DFT results

Task: estimate the PBEsol result for the (11-20) surface of Ga3AsSb2 in P3m1 (8.5 Å film).
Answer: γ_surf 0.55 J/m²

Task: estimate the PBEsol result for Sn4GeSeTe4 in R3m.
Answer: E_f -0.27 eV/atom

Q: What does RPBE+D3 give for a sheet of Sn2SeSTe2 (remark: doubtful: it includes the strain energy of another functional's geometry)?
A: The E_f is -0.17 eV/atom.

Task: estimate the PBEsol result for the (111) face of Al-Zn compound Al3Zn in Pm-3m, no. 221 (t_film = 11.6 Å).
Answer: WF 4.12 eV

Q: What does PBEsol give for the (100) surface of Sb2Te3 in Immm (4.3 Å film)?
A: The WF is 4.20 eV.
In the lab, Sb2Te3 (R-3m) shows a work function of 4.45 eV (bulk material).

Q: What does LDA give for a thin (100)-oriented layer of NiSi (nickel silicide) (about 8 Å thick, with germanium in place of the outermost silicon)?
A: The D(E) averaged from about 0.2 eV below to about 0.2 eV above EF is 0.557 states/eV per atom.

Q: What does PBE give for the (10-10) surface of anti-CdI2-type Ti2O in P-3m1 (7.7 Å film)?
A: The D(E) averaged from about 0.2 eV below to about 0.2 eV above EF is 1.440 states/eV per atom.

Q: What does PBE give for the (001) face of face-centered cubic Pt (t_film = 5.9 Å)?
A: The WF is 5.51 eV.
When Pt (Fm-3m) is measured, the work function is 5.36 eV (average value).

Task: estimate the PBEsol result for HfTi2VSi4 (hafnium titanium vanadium silicide) in Pmmm, no. 47.
Answer: cell length a 3.585 Å, b 4.286 Å, unit-cell parameter c 7.538 Å, calculated density 6.272 g/cm3, mean nearest-neighbor separation 2.567 Å and avg. distance from Hf to its 12 NNs 2.794 Å

Q: What does WC give for the (001) face of Co-Ni compound Co3Ni2 in C2/m, no. 12 (t_film = 11.6 Å) (remark: doubtful: it includes the strain energy of another functional's geometry)?
A: The γ_surf is 2.99 J/m².

Q: What does PBE give for the (100) surface of C11b NbSi2 in I4/mmm (6.6 Å film)?
A: The D(E) averaged from about 0.2 eV below to about 0.2 eV above EF is 0.499 states/eV per atom.

Task: estimate the r2SCAN result for the (110) surface of CSi2 in Imma (11.3 Å film) (remark: doubtful: it includes the strain energy of another functional's geometry).
Answer: γ_surf 1.20 J/m²

Task: estimate the PBEsol+U result for a neutral K-site vacancy in K2NiO2 (potassium nickel oxide) in I4/mmm, no. 139 (25-atom supercell at -1% (001) epitaxial strain).
Answer: M_tot per cell 11 Bohr magnetons and maximum spin magnetic moment on a single atom 1.484 Bohr magnetons

Task: estimate the PBE result for the (010) face of ZrTiNb2N4 (zirconium titanium niobium nitride) in C2/m, no. 12 (t_film = 7.8 Å).
Answer: mean nearest-neighbor separation 2.071 Å, slab thickness between the outermost nuclei 6.299 Å and separation of the closest pair of atoms 1.978 Å

Task: estimate the HSE06+D3(BJ) result for MgZnSi2N4 in Pc, no. 7.
Answer: calculated Eg 4.80 eV

Task: estimate the HSE06 result for the (100) face of ReGe2 (rhenium germanide) in C2/m, no. 12 (t_film = 16.0 Å).
Answer: calculated Eg 0.00 eV

Q: What does PBE give for Al4As3P in P-43m, no. 215?
A: The average volume per atom is 22.8 Å^3/atom.

Q: What does vdW-DF-cx give for the Li-In compound Li3In in I4/mmm, no. 139?
A: The calculated Eg is 0.00 eV.

Task: estimate the PBEsol result for the (110) face of zinc-blende SiGe (hydrogen-terminated film, 15.7 Å thick).
Answer: calculated Eg 0.77 eV
When Si0.5Ge0.5 (alloy, amorphous) is measured, the optical gap is 1.45 eV (film, hydrogenated a-Si,Ge:H, about 50 at.% Ge, glow discharge, Tauc plot).

Q: What does PBE give for the (010) face of Ca-Ag-Ga compound Ca2AgGa in Amm2, no. 38 (t_film = 8.2 Å)?
A: The WF is 2.29 eV.

Q: What does PBEsol give for the (11-20) face of Ge3Si2C in P3m1, no. 156 (t_film = 7.4 Å)?
A: The electron affinity (EA) is 4.67 eV.

Q: What does MACE-MPA-0 (machine-learned potential) give for Li12Cl9I2Br in C2/m?
A: The average volume per atom is 19.3 Å^3/atom.

Task: estimate the HSE06@PBE result for the (001) face of scheelite HfGeO4 (t_film = 7.8 Å).
Answer: ionisation energy 8.85 eV

Task: estimate the optB88-vdW result for TaAs2 (tantalum arsenide) in C2/m, no. 12.
Answer: calculated Eg 0.00 eV

Task: estimate the r2SCAN result for Sb replacing S in Hg2STe in R3m, no. 160 (site fraction 1/7).
Answer: ΔE_sub 0.68 eV

Task: estimate the r2SCAN result for neutral antisite Ti on the Hf sublattice (next to 3 C and 3 N) in Hf2Ti3CN4 in R3m, no. 160 (40-site supercell).
Answer: mean outward relaxation of the nearest neighbours around the defect -0.038 Å and displacement d_max of the most displaced host atom 0.045 Å

Task: estimate the PBE result for the (110) face of fcc Cu (t_film = 5.0 Å).
Answer: D(E) averaged from about 0.2 eV below to about 0.2 eV above EF 0.340 states/eV per atom

Q: What does SCAN give for a neutral H-site vacancy (next to 1 Fe) in SrMg2FeH8 (strontium magnesium iron hydride) in P-3m1, no. 164 (36-atom host supercell, chemical potentials taken from the elemental phases) (remark: doubtful: it includes the strain energy of another functional's geometry)?
A: The formation energy is 1.46 eV.

Q: What does optB88-vdW give for the (100) surface of WMoSi4 in C2/m (11.8 Å film) (remark: doubtful: it includes the strain energy of another functional's geometry)?
A: The γ_surf is 2.37 J/m².

Task: estimate the PBEsol result for the (11-20) face of Al2AsSb in R3m, no. 160 (t_film = 10.5 Å).
Answer: mean nearest-neighbor separation 2.501 Å, slab thickness between the outermost nuclei 9.241 Å and separation of the closest pair of atoms 2.428 Å

Task: estimate the PBE result for a (001) film of HfO2 (about 13 Å thick, with S for the outermost O).
Answer: ionisation energy 6.86 eV

Task: estimate the revPBE result for a (001) film of MnB (about 8 Å thick).
Answer: D(E) averaged from about 0.2 eV below to about 0.2 eV above EF 0.676 states/eV per atom, near-EF spin polarization 23.35 % and maximum spin magnetic moment on a single atom 2.617 Bohr magnetons